Simulation summary

A neutral Te self-interstitial in CdZnTe2 [R3m] (28-atom supercell, referenced to the pure elements) was studied in PBE+D3(BJ) (remark: doubtful: it includes the strain energy of another functional's geometry), where its defect formation enthalpy ΔHf equals 1.61 eV. Within r2SCAN, a neutral Pt vacancy (5-fold site) in YPt2Si2 [P4/nmm] (30-atom cell, from the pure elements) is found to have a defect formation enthalpy ΔHf of 3.44 eV. Within SCAN, a neutral Mg antisite on the Be site (site 3 of 3) in MgBe3O4 [Cm] (32-atom supercell, referenced to the pure elements) (remark: doubtful: it includes the strain energy of another functional's geometry) is found to have a defect formation enthalpy ΔHf of 0.35 eV. A neutral vacant Ta site (site 2 of 2) in TiTa2NbC4 [R3m] (32-atom supercell, referenced to the pure elements) was studied in PET-MAD-S 1.6 (machine-learned potential), where its defect formation enthalpy ΔHf equals 4.55 eV. Within PBE, a neutral P antisite on the As site in Ga2AlP2As [P3m1] (24-atom supercell, referenced to the pure elements) is found to have a defect formation enthalpy ΔHf of -0.29 eV. A neutral vacant P site (4-fold site) in beta-tungsten diphosphide (36-site supercell, μ_W at the W-rich limit) was studied in optB88-vdW (remark: doubtful: it includes the strain energy of another functional's geometry), where its defect formation enthalpy ΔHf equals 2.38 eV. A neutral As antisite on the Ga site in InGaNAs [R3m] (28-atom supercell, referenced to the pure elements) was studied in r2SCAN (remark: doubtful: it includes the strain energy of another functional's geometry), where its defect formation enthalpy ΔHf equals 2.37 eV. A neutral Al-on-Ga antisite (site 1 of 3) in GaAlN2 [Cm] (48-atom cell, from the pure elements) was studied in LDA (remark: doubtful: it includes the strain energy of another functional's geometry), where its defect formation enthalpy ΔHf equals -1.81 eV. Within LDA, a neutral vacant O site (next to 2 Nb, 3 O and 2 Y) in yttrium niobate [P21] (24-atom supercell, referenced to the pure elements) is found to have a defect formation enthalpy ΔHf of 5.79 eV. A neutral vacant Zn site in 3R-zinc indium sulfide (28-atom supercell, referenced to the pure elements) was studied in PBE+D3(BJ), where its defect formation enthalpy ΔHf equals 3.92 eV. Within LDA, a neutral B self-interstitial in Al5BN4P2 [P3m1] (36-atom supercell, referenced to the pure elements) is found to have a defect formation enthalpy ΔHf of 0.70 eV. Neutral B in an interstitial position in Pd3Ru [P63/mmc] (24-site supercell, μ_Ru at the Ru-rich limit) was studied in MACE-MPA-0 (machine-learned potential), where its defect formation enthalpy ΔHf equals -0.88 eV. Within r2SCAN, a neutral vacant Zn site (site 2 of 3) in CdZn6O7 [C2/m] (42-atom supercell, referenced to the pure elements) (remark: doubtful: it includes the strain energy of another functional's geometry) is found to have a defect formation enthalpy ΔHf of 4.63 eV. A neutral vacant Sb site in zincblende aluminum antimonide (32-site supercell, μ_Al at the Al-rich limit) was studied in SevenNet-l3i5 (machine-learned potential), where its defect formation enthalpy ΔHf equals 2.38 eV. Within r2SCAN, a neutral Ni antisite on the Co site in HfCoNiSi2 [I-4m2] (25-atom supercell, referenced to the pure elements) (remark: doubtful: it includes the strain energy of another functional's geometry) is found to have a defect formation enthalpy ΔHf of -0.20 eV. Within PBEsol, a neutral Si antisite on the Cd site in CdSnSi2O6 [C2/c] (40-atom supercell, referenced to the pure elements) is found to have a defect formation enthalpy ΔHf of 0.62 eV. Within r2SCAN+D3(BJ), a neutral Se antisite on the Te site in Hf2SSe2Te [P3m1] (24-atom supercell, referenced to the pure elements) is found to have a defect formation enthalpy ΔHf of -0.93 eV. Within PET-OMAD-S (machine-learned potential), a neutral vacant Pt site in Pt2CuAl [P4/mmm] (32-atom supercell, referenced to the pure elements) is found to have a defect formation enthalpy ΔHf of 2.04 eV. Within PBE, a neutral vacant Ga site in Sc4GaN5 [R-3m] (40-atom supercell, referenced to the pure elements) is found to have a defect formation enthalpy ΔHf of 5.50 eV. A neutral Co interstitial in Ru3CoAl6 [P3m1] (30-atom cell, from the pure elements) was studied in PBE (remark: doubtful: it includes the strain energy of another functional's geometry), where its defect formation enthalpy ΔHf equals -1.59 eV. Within PBE, a neutral vacant O site (site 3 of 6) in HfZr3O8 [Pmm2] (24-atom supercell, referenced to the pure elements) (remark: doubtful: it includes the strain energy of another functional's geometry) is found to have a defect formation enthalpy ΔHf of 5.74 eV. Within PET-OMat-S (machine-learned potential), a neutral Li vacancy (site 2 of 2) in Li2TaNbO6 [R3] (40-atom cell, from the pure elements) is found to have a defect formation enthalpy ΔHf of 4.17 eV. Within PBEsol, a neutral S vacancy (next to 4 Cd) in Cd3Hg3S2Se4 [P3m1] (36-atom cell, from the pure elements) is found to have a defect formation enthalpy ΔHf of 2.78 eV. A neutral vacant Se site (next to 2 Pb and 4 Sn) in SnPbSe2 [P4/mmm] (32-atom supercell, referenced to the pure elements) was studied in PBEsol, where its defect formation enthalpy ΔHf equals 2.14 eV.